DFT-r2SCAN predicts that the (100) surface of SnSb (I-4m2) (5.9 Å film) (remark: doubtful: it includes the strain energy of another functional's geometry) has a surface energy of 0.27 J/m2.
DFT-PBEsol gives the (100) surface of LaNi2SnSi (I4mm) (6.4 Å film) (remark: doubtful: it includes the strain energy of another functional's geometry) a surface energy of 1.56 J/m2.
DFT-PBE predicts that SnPbSi₃CGe₄ (Cm, monoclinic) has a lattice constant a of 20.87 Å, a lattice constant b of 3.890 Å, a lattice constant c of 5.677 Å, a density of 5.317 g/cm³, a mean distance to the nearest neighbour of 2.306 Å and a β of the conventional cell of 105.0 °.
DFT-PBEsol predicts that Fe substituting for Mo in HfZrWMo3 (R3m) (1 in 12) (remark: doubtful) has a largest spin moment on one atom of 0.685 μB.
PBE+D3(BJ) gives BaSrO₂ (P4/mmm, tetragonal) a hole mass (harmonic mean over directions) of 0.898 m_e.
DFT-PBE predicts that a (100)-oriented surface of GeSiO₄ (P4̄2₁m, tetragonal) (8.7 Å film) has an ionization energy of 8.36 eV.
DFT-PBEsol gives a 2D sheet of InGaSSe (remark: doubtful) an ionization energy of 6.39 eV.
DFT (LDA) predicts that a (010)-oriented surface of YScN₂ (C2/m, monoclinic) (8.3 Å film) (remark: doubtful: it includes the strain energy of another functional's geometry) has a surface energy of 2.80 J/m2.
EAM (force field) gives ZrTa₆ (R3̄, rhombohedral) a volume of 18.6 Å³/atom.
DFT-PBE gives a neutral In-on-Ag antisite (site 1 of 4) in Ag6InSn (Pmm2) (32-atom cell, from the pure elements) (remark: doubtful) a formation energy of -0.16 eV.
SevenNet-l3i5 (machine-learned potential) gives a (100)-oriented surface of TaNbO₅ (Pmn2₁, orthorhombic) (3.9 Å film) a surface energy of 0.55 J/m2.
DFT-PBE predicts that a (101)-oriented surface of Bi₂O₂Se (bismuth oxyselenide) (I4/mmm, tetragonal) (3.7 Å film) has a surface energy of 0.28 J/m2.